First-principles data

4H-SiC (P63mc), O on C's site next to a vacancy of Si, on the hexagonal site of C and the quasi-cubic site of Si, net spin 2 μB at charge 0 and 1 μB at charge -1 by DFT (r2SCAN) (remark: such values missed their lab check) => E(q = 0, R_eq of q = -1) − E(q = 0, R_eq of q = 0) 0.30 eV, Huang–Rhys factor S for relaxation in charge state 0 from the geometry of charge state -1 4.1, 1D effective phonon energy ħΩ, charge 0, 0/-1 CCD 62 meV, E(q = -1, R_eq of q = 0) − E(q = -1, R_eq of q = -1) 0.29 eV, Huang–Rhys factor S for relaxation in charge state -1 from the geometry of charge state 0 3.8, 1D effective phonon energy ħΩ, charge -1, 0/-1 CCD 65 meV